| formula | symmetry | case | method | result |
|---|---|---|---|---|
| L10 GaMn | P4/mmm, No. 123 | biaxially strained by +1.5% in the (001) plane, cell otherwise fixed | PBEsol | magnetic moment 1.2 μB/atom |
| Ga4P2AsSb | Cm | - | GFN1-xTB (tight binding) | elastic Debye temperature 299.1 K |
| SnSi$_{4}$C$_{5}$ | R3m, No. 160 | -1.5% (0001) biaxial strain | LAK | electron effective mass 0.39 m_e |
| AuCu2Sn3 | Cm | +0.75% biaxial strain in the (001) plane | r²SCAN | longest distance from Cu to its first shell of neighbours 2.871 Å; strain normal to the (001) plane -0.741 % |